{"compound": "the gas-phase dissociative electron attachment e⁻ + AsCl2(NCO) → AsCl2 + NCO⁻", "method": "r2SCAN-D4//ωB97X-D3(BJ)", "remark": "not checked against measurements", "thermodynamic threshold energy at 0 K [eV]": -0.21}
{"compound": "electron-impact fragmentation of CH3CHF2 gas into the positive ion CHF2⁺ and the negative ion CH3⁻", "system": "parent molecule: 1,1-difluoroethane", "method": "CCSD(T)//ωB97X-D3(BJ)", "remark": "not checked against measurements", "thermodynamic threshold energy at 0 K [eV]": 12.73}
{"compound": "the gas-phase ion-pair formation e⁻ + Cr(CO)3 → Cr(CO)2⁻ + CO⁺ + e⁻", "method": "ωB97M-V//ωB97X-D3(BJ)", "remark": "not checked against measurements; a ground state's spin is unsure; spin-contaminated", "thermodynamic threshold energy at 0 K [eV]": 14.56}
{"compound": "the gas-phase dissociative electron attachment e⁻ + TiF3(NH2) → TiF3⁻ + NH2", "method": "r2SCAN-D4//ωB97X-D3(BJ)", "remark": "not checked against measurements", "thermodynamic threshold energy at 0 K [eV]": 2.80}
{"compound": "gas-phase dissociative electron attachment e⁻ + SiH(OMe)3 → Si(OMe)3 + H⁻", "method": "ωB97M-V//ωB97X-D3(BJ)", "remark": "not checked against measurements", "thermodynamic threshold energy at 0 K [eV]": 3.41}
{"compound": "gas-phase dissociative ionization e⁻ + AlCpH2 → AlCpH⁺ + H + 2 e⁻", "method": "ωB97M-V//ωB97X-D3(BJ)", "remark": "not checked against measurements", "thermodynamic threshold energy at 0 K [eV]": 8.64}
{"compound": "gas-phase dissociative electron attachment e⁻ + WO2H(OiPr) → WO2H⁻ + OiPr", "method": "PBE0-D3(BJ)//ωB97X-D3(BJ)", "remark": "not checked against measurements; a ground state's spin is unsure", "thermodynamic threshold energy at 0 K [eV]": 2.97}
{"compound": "gas-phase ion-pair production with cation rearrangement (e⁻ + AsH(SiH3) → As(SiH3)⁺ + H⁻ + e⁻)", "method": "CCSD(T)//ωB97X-D3(BJ)", "remark": "not checked against measurements", "thermodynamic threshold energy at 0 K [eV]": 10.54}